Ti3W2MoB4 (titanium tungsten molybdenum boride) (Amm2); r²SCAN; G-modulus 204 GPa; E-modulus 487 GPa
Cu3Mo2O9 (copper molybdenum oxide) (Pnma); r²SCAN; G-modulus 29 GPa; E-modulus 75 GPa
RbNaZrS3 (C2/c); r2SCAN+rVV10; G-modulus 15 GPa; E-modulus 38 GPa
LiAgAl2Se4 (lithium silver aluminum selenide) (I-4); r²SCAN; G-modulus 19 GPa; E-modulus 51 GPa
Ca2As3 (calcium arsenide) (P2/c); r²SCAN; G-modulus 29 GPa; E-modulus 72 GPa
weberite calcium pyroantimonate; r²SCAN; G-modulus 96 GPa; E-modulus 240 GPa
Fe4Co8Ga3Ge (R-3m); r²SCAN; G-modulus 105 GPa; E-modulus 269 GPa
ZrMoN2 (zirconium molybdenum nitride) (P4/mmm), NM calculation; r²SCAN; G-modulus 121 GPa; E-modulus 320 GPa